Simulation summary

| crystal | space group | system | method | result |
|---|---|---|---|---|
| W3Ag2 | #69 | biaxially strained by +2.4% in the (100) plane | DFT (PBEsol) | longest Ag–neighbour distance in the first coordination sphere 3.323 angstrom; εzz (z normal to the (100) plane) -2.358 % |
| W6Ag | #69 | biaxially strained by -0.8% in the (100) plane | DFT (PBEsol) | longest Ag–neighbour distance in the first coordination sphere 3.208 angstrom; εzz (z normal to the (100) plane) 0.778 % |
| Ag3Cd | #58 | biaxially strained by +0.5% in the (100) plane | DFT (PBEsol) | longest Ag–neighbour distance in the first coordination sphere 2.957 angstrom; εzz (z normal to the (100) plane) -0.507 % |
| Ag3In3Bi2 | #6 | at a pressure of 6 GPa | r2SCAN meta-GGA | longest Ag–neighbour distance in the first coordination sphere 3.261 angstrom; relative volume change -9.481 % |
| AgAu2 | #63 | biaxially strained by -0.5% in the (001) plane | DFT (PBE) | longest Ag–neighbour distance in the first coordination sphere 2.948 angstrom; εzz (z normal to the (001) plane) 0.721 % |
| CoAgGe2 | Pmn21 | - | DFT (PBEsol) | longest Ag–neighbour distance in the first coordination sphere 2.850 angstrom |
| Ag5NiSn2 | #59 | biaxially strained by +1.6% in the (100) plane | DFT (PBEsol) | longest Ag–neighbour distance in the first coordination sphere 3.164 angstrom; εzz (z normal to the (100) plane) -1.728 % |
| Rh3AgB4 | Pmm2 | - | DFT (PBE) | longest Ag–neighbour distance in the first coordination sphere 2.382 angstrom |